* Cd3Be3SSe5 [P3m1, No. 156], -4.5% biaxial strain in the (0001) plane, other dimensions held: PBEsol+D3 me* 0.15 m₀
* InScS3 [P63/mmc]: r2SCAN+rVV10 me* 1.03 m₀
* GaAlSb2 [P3m1]: PBEsol me* 0.04 m₀
* Zn4S3Te [Cm, No. 8], at 4 GPa: PBEsol me* 0.17 m₀
* MgPbO2 [Amm2, No. 38]: rev-vdW-DF2 me* 0.42 m₀
* HgS [P63mc]: mBJ me* 0.09 m₀; vs experiment: HgS (zinc blende, F-43m): electron mass = 0.05 m_e
* AlBN2 [Pmm2]: LDA me* 0.48 m₀
* tetragonal perovskite lead titanate, -3.6% biaxial strain in the (110) plane: PBE me* 0.75 m₀
* Cd3ZnTe2Se2 [Amm2, No. 38], -3.6% uniaxial strain along [001]: vdW-DF-cx me* 0.07 m₀
* ZnCdSSe [Pm, No. 6], -2% uniaxial strain along [010]: r²SCAN me* 0.14 m₀
* ZrSSe [P3m1]: r2SCAN+rVV10 me* 0.62 m₀
* AlB5N6 [Amm2, No. 38], at 4.5 GPa: GFN1-xTB (tight binding) me* 0.67 m₀
* sapphire (alumina), -3.6% biaxial strain in the (0001) plane, other dimensions held: LDA me* 0.44 m₀
* Ga2AlN3 [P3m1, No. 156]: GLLB-SC me* 0.25 m₀
* IGZO [R3m, No. 160], -1.5% biaxial strain in the (0001) plane: r²SCAN me* 0.23 m₀; vs experiment: unstrained InGaZnO4 (amorphous): electron mass = 0.34 m_e
* Pb2HfTiO6 [Fm-3m, No. 225], +2.4% uniaxial strain along [110], other dimensions held: r²SCAN (remark: doubtful) me* 0.89 m₀